r2SCAN+rVV10 gives Sb8Te3Se2S7 (Pm) (remark: doubtful: it includes the strain energy of another functional's geometry) an alloy formation enthalpy from the Pm parent compounds Sb8Se5S7 and Sb8Te5S7 of 2.100 meV per atom.

LDA predicts that Sb8Te4SeS7 (Pm) (remark: doubtful: it includes the strain energy of another functional's geometry) has an alloy formation enthalpy from the Pm parent compounds Sb8Se5S7 and Sb8Te5S7 of -1.025 meV per atom.